DFT results

[r²SCAN] Se-substituted AlAs (F-43m, 1.56% Se occupancy on the As site, 3.4×10²⁰ cm⁻³), ordered neutral dopants, r2SCAN lattice parameters of the pristine host, site symmetry -43m (remark: not checked against measurements): mean Se nearest-neighbour bond length = 2.559 Å, Se off-center displacement = 0.00 Å, avg. NN bond length of the replaced host atom (undoped) = 2.459 Å